First-principles data

* tetragonal CaLi4N2 [I41/amd], -1.2% (001) biaxial strain: DFT-PBEsol strain energy 2.045 meV atom⁻¹, average in-plane normal stress (+ tensile, − compressive) -1.855 GPa
* tetragonal Hf2SrBaO6 [P4/mmm], +2% biaxial strain parallel to (100), zero out-of-plane strain: SevenNet-0 (machine-learned potential) strain energy 13.44 meV atom⁻¹, average in-plane normal stress (+ tensile, − compressive) 6.850 GPa
* monoclinic NbTaN2 [Pm], -1% (001) biaxial strain: PET-OMAD-S (machine-learned potential) strain energy 4.574 meV atom⁻¹, average in-plane normal stress (+ tensile, − compressive) -6.964 GPa
* orthorhombic TlPbI3 (thallium lead triiodide) [Cmcm], [001]–[100] shear strain: +4.5%: PET-MAD-S 1.6 (machine-learned potential) strain energy 1.818 meV atom⁻¹, tangential stress 0.305 GPa
* ZrSiS [P4/nmm], +2.4% biaxial strain in the (001) plane: DFT-PBEsol strain energy 17.04 meV atom⁻¹, average in-plane normal stress (+ tensile, − compressive) 6.854 GPa
* rhombohedral GaInS3 [R-3], uniaxially strained by -0.75% along [0001]: r2SCAN+D3(BJ) strain energy 0.421 meV atom⁻¹, uniaxial normal stress (compression negative) -0.900 GPa
* trigonal ScGaCu2O4 [P-3m1], [11-20]–[0001] shear strain: +3.6%: PET-OMAD-S (machine-learned potential) strain energy 0.853 meV atom⁻¹, tangential stress 0.697 GPa
* Ge2MoCrTe6, sheet, +2% uniaxial strain in its plane, at right angles to a shortest lattice vector: PET-OMat-S (machine-learned potential) strain energy 2.336 meV atom⁻¹, in-plane uniaxial stress (+ tensile, − compressive) 0.895 N/m